First-principles data

GGA-PBEsol run on NbNiGe(001) surface (I4/mmm), film 19.3 angstroms in thickness finished: calculated band gap = 0.00 eV